TM gives As substituting for Sb in CaFe₄Sb₁₂ skutterudite (1 out of 24) a density of states within about 0.4 eV of the Fermi level of 0.581 states/eV per atom, a spin polarisation near the Fermi level of -56.60 %, a net spin moment of the cell of 3.953 μB and a largest spin moment on one atom of 0.636 μB. r2SCAN predicts that Pd substituting for Ir in cubic Ba1 Cs1 H6 Ir1 (F4̄3m, No. 216) (1 out of 8) has a net spin moment of the cell of 1 μB and a largest spin moment on one atom of 0.196 μB. optB88-vdW predicts that NaOsOCl4 (C2/m) has a density of states within about 0.2 eV of the Fermi level of 0.743 states/eV per atom. HSE06 predicts that orthorhombic Al1 In2 N1 P2(010) (Imm2, No. 44) (9.8 Å thick layer) has an ionization potential of 4.90 eV. HISS gives Ba2SiSe5 (Cm) a computed widest gap near the Fermi level of 2.262 eV and a computed gap between filled and empty levels of 2.262 eV. BLYP gives tetragonal B1 Mg3 N3 (P4/mmm, No. 123) a mean electron mass of 0.30 electron masses. PBEsol predicts that orthorhombic Ag3 In1 Mg2(010) (Cmmm, No. 65) (6.9 Å thick layer) has a surface energy of 0.78 J/m². HSE06 predicts that orthorhombic In1 Pd3 Sn2(110) (Cmcm, No. 63) (12.2 Å thick layer) has a density of states within about 0.2 eV of the Fermi level of 0.394 states/eV per atom.